{"compound": "Mg6SSe5", "space_group": "Cm", "method": "GGA-PBE", "mean distance from the Mg site to its 4 nearest neighbours [Å]": 2.573}